Calculated properties

* Cs2CO3 (space group P21/c): vdW-DF-cx (remark: it relaxed far from the starting structure) formation energy per atom -1.85 eV per atom [experimental value: formation enthalpy -1139.7 kJ/mol (298 K)]
* sphalerite-type CuF: optB86b-vdW formation energy per atom -0.83 eV per atom
* rock-salt PbS: r2SCAN-L formation energy per atom -0.69 eV per atom [experimental value: formation enthalpy -99 kJ/mol, or -0.513 eV/atom (298 K)]
* 3C-CSi: r2SCAN meta-GGA formation energy per atom -0.29 eV per atom [experimental value: formation enthalpy -65.3 kJ/mol (cubic, beta, 298.15 K)]